Computed values

I-42d AgInSe2(101)/P63mc AlN(11-20) junction
functional: r2SCAN+rVV10 with HSE06 band edges
valence offset (film less substrate): 1.19 eV
conduction offset (film less substrate): -3.57 eV

Pa-3 MgTe2(110)/F-43m GaAs(110) junction
functional: r2SCAN+rVV10 with HSE06 band edges
valence offset (film less substrate): -0.324 eV
conduction offset (film less substrate): 0.113 eV